First-principles data

With HISS, we obtain for a threefold-coordinated Ge atom with one dangling bond and three O neighbours, near the interface between GeO2 and Ge(001) (3.7 Å into the amorphous GeO2 from interface 2, total charge 0, reaction: Ge• + H2O → Ge-OH + H) (remark: one path at one site in one model; the released atom ends up bonded, not free; the reactants have a lower arrangement; not checked against measurements) an energy of the initial state relative to the neutral dangling bond alone and H2O in the gas of -0.16 eV.

Calculations on a Si dangling bond (backed by three Si, a model of the Pb1 centre) near the interface of SiO2/Si(001) (model 2) (1.1 Å into the Si from interface 2, total charge 0, reaction: Si• + H2O → Si-OH + H) with RPBE (remark: one path at one site in one model; the released atom ends up bonded, not free; not checked against measurements) yield an energy of the initial state relative to the neutral dangling bond alone and H2O in the gas of 0.66 eV, an energy of the transition state relative to the neutral dangling bond alone and H2O in the gas of 1.33 eV and an energy of the final state relative to the neutral dangling bond alone and H2O in the gas of 0.77 eV.